Task: estimate the r2SCAN+rVV10 result for a free-standing (110) slab of tetragonal (P42/nmc) ZrO2 with 6 cation layers (atomic oxygen chemisorbed as peroxide, 1 per side in each 26 Å² surface cell, axes of the 3.6 × 3.6 × 5.2 Å cell) (remark: not checked against measurements; it may have no barrier to the lower form; only metastable).
Answer: Δd_1,2/d_bulk (cation layers counted from the surface, average of both surfaces) 1.0 %, Δd_2,3/d_bulk (cation layers counted from the surface, average of both surfaces) 0.9 % and Δd_3,4/d_bulk (cation layers counted from the surface, average of both surfaces) 0.4 %